formula, space group, system, method, remark, result
CdSnGeZnO4, Pm, +3% shear strain between [010] and [001], MS-PBEl, -, energy relative to the unstrained cell 1.108 meV/atom; shear stress 0.545 GPa
ZrCu2Ga, Fm-3m, -2.25% uniaxial strain along [111], SevenNet-0 (machine-learned potential), -, "energy relative to the unstrained cell 0.166 meV/atom; uniaxial stress, positive in tension -0.363 GPa"
rhombohedral Hg4Se2Te5Zn3, R3m, +1.6% biaxial strain in the (11-20) plane, Stillinger-Weber (force field), -, "energy relative to the unstrained cell 3.480 meV/atom; mean in-plane stress, positive in tension 1.159 GPa"
theta-Al2O3, -, "+2.4% uniaxial strain along [100], other dimensions held", GGA-PBEsol, -, "energy relative to the unstrained cell 4.159 meV/atom; uniaxial stress, positive in tension 6.292 GPa"
TeSe2, C2, +1.6% uniaxial strain along [010], optPBE-vdW, doubtful: it relaxed to a cell whose proportions differ from the given one's by over 8%, "energy relative to the unstrained cell 0.314 meV/atom; uniaxial stress, positive in tension 0.240 GPa"
orthorhombic O4Pb3, Pbam, -1.5% biaxial strain in the (100) plane, GGA-PBEsol, -, "energy relative to the unstrained cell 3.513 meV/atom; mean in-plane stress, positive in tension -2.341 GPa"
rhombohedral AlB2GaN4, R3m, +1% biaxial strain in the (0001) plane, mBEEF, -, "energy relative to the unstrained cell 2.491 meV/atom; mean in-plane stress, positive in tension 5.957 GPa"
monoclinic O2Ru2S4Sr, C2, +1% biaxial strain in the (001) plane, MACE-MPA-0 (machine-learned potential), doubtful: it relaxed to a cell whose proportions differ from the given one's by over 8%, "energy relative to the unstrained cell 0.267 meV/atom; mean in-plane stress, positive in tension 0.261 GPa"
trigonal AlIn2P3, P-3m1, -3% biaxial strain in the (0001) plane, CHGNet 0.3.0 (machine-learned potential), -, "energy relative to the unstrained cell 9.672 meV/atom; mean in-plane stress, positive in tension -2.570 GPa"
PtMn, P4/mmm, "+1.6% uniaxial strain along [001], other dimensions held", GGA-PBEsol, -, "energy relative to the unstrained cell 3.163 meV/atom; uniaxial stress, positive in tension 4.664 GPa"
hcp Au, -, +0.5% uniaxial strain along [11-20], HSE12s, "doubtful: the k-mesh, or the interpolation on it, may be too coarse", "energy relative to the unstrained cell 0.028 meV/atom; uniaxial stress, positive in tension -0.074 GPa"
monoclinic F4O2OsRb2, C2/m, +1.5% shear strain between [010] and [100], GGA-PBEsol, -, energy relative to the unstrained cell 0.171 meV/atom; shear stress 0.223 GPa
tetragonal CaCdK2Sb2, P-4m2, -1.2% uniaxial strain along [100], GGA-PBEsol, -, "energy relative to the unstrained cell 0.655 meV/atom; uniaxial stress, positive in tension -0.522 GPa"
CdHgSeTe, Pm, +1.6% uniaxial strain along [001], GGA-PBEsol, -, "energy relative to the unstrained cell 0.958 meV/atom; uniaxial stress, positive in tension 0.632 GPa"
rhombohedral ClLi4N, R-3m, -1% biaxial strain in the (0001) plane, rev-vdW-DF2, -, "energy relative to the unstrained cell 0.868 meV/atom; mean in-plane stress, positive in tension -1.098 GPa"
YHBr2, P63/mmc, -1.2% biaxial strain in the (0001) plane, rVV10, -, "energy relative to the unstrained cell 2.413 meV/atom; mean in-plane stress, positive in tension -1.471 GPa"
MgHfPd2, Fm-3m, +1% biaxial strain in the (111) plane, PET-OMat-S (machine-learned potential), -, "energy relative to the unstrained cell 2.066 meV/atom; mean in-plane stress, positive in tension 1.912 GPa"
orthorhombic As2Ga4InSb3, Imm2, -1% biaxial strain in the (001) plane, GGA-PBEsol, -, "energy relative to the unstrained cell 1.491 meV/atom; mean in-plane stress, positive in tension -0.889 GPa"
rhombohedral Al2In2P3Sb, R3m, +2% biaxial strain in the (11-20) plane, r²SCAN, -, "energy relative to the unstrained cell 8.713 meV/atom; mean in-plane stress, positive in tension 2.716 GPa"
tetragonal Ca3Cu2Mg, P4/mmm, "+1% biaxial strain in the (100) plane, other dimensions held", PET-OMat-S (machine-learned potential), -, "energy relative to the unstrained cell 1.064 meV/atom; mean in-plane stress, positive in tension 0.656 GPa"
Ga5P4Sb, Imm2, "+1% biaxial strain in the (100) plane, other dimensions held", r²SCAN, -, "energy relative to the unstrained cell 2.642 meV/atom; mean in-plane stress, positive in tension 1.895 GPa"
δ-NTi, -, +1.2% shear strain between [001] and [110], MEAM (force field), -, energy relative to the unstrained cell 0.712 meV/atom; shear stress 1.981 GPa
rhombohedral CuF3, R-3c, -2.4% biaxial strain in the (10-10) plane, r²SCAN, -, "energy relative to the unstrained cell 4.643 meV/atom; mean in-plane stress, positive in tension -2.686 GPa"
orthorhombic O2Si, C222_1, +3% uniaxial strain along [001], r2SCAN+D3(BJ), -, "energy relative to the unstrained cell 2.142 meV/atom; uniaxial stress, positive in tension 1.471 GPa"
B3PAsSb, Cm, -0.8% uniaxial strain along [100], r²SCAN, -, "energy relative to the unstrained cell 0.973 meV/atom; uniaxial stress, positive in tension -2.654 GPa"
KAuO2, Cmcm, +1.5% biaxial strain in the (001) plane, PET-OMAD-S (machine-learned potential), -, "energy relative to the unstrained cell 1.693 meV/atom; mean in-plane stress, positive in tension 0.903 GPa"
half-Heusler TiPtGe, F-43m, +2% uniaxial strain along [111], PET-MAD-S 1.6+D3(BJ) (machine-learned potential), -, "energy relative to the unstrained cell 4.396 meV/atom; uniaxial stress, positive in tension 4.062 GPa"
CdI2-type S2Si, P-3m1, +1.5% biaxial strain in the (0001) plane, r2SCAN+D3(BJ), -, "energy relative to the unstrained cell 6.357 meV/atom; mean in-plane stress, positive in tension 3.644 GPa"
tetragonal GeO8Zr3, I-42m, +0.75% shear strain between [001] and [110], r²SCAN, -, energy relative to the unstrained cell 0.054 meV/atom; shear stress 0.212 GPa
monoclinic AsCa2O7V, Cm, "+1% uniaxial strain along [100], other dimensions held", PET-MAD-S 1.6 (machine-learned potential), -, "energy relative to the unstrained cell 0.682 meV/atom; uniaxial stress, positive in tension 1.482 GPa"
orthorhombic Si2Sn3, Imm2, +1% uniaxial strain along [010], SevenNet-l3i5 (machine-learned potential), -, "energy relative to the unstrained cell 0.508 meV/atom; uniaxial stress, positive in tension 0.561 GPa"
tetragonal AlP, P4_2/mnm, +3% uniaxial strain along [001], GFN1-xTB (tight binding), -, "energy relative to the unstrained cell 5.922 meV/atom; uniaxial stress, positive in tension 2.762 GPa"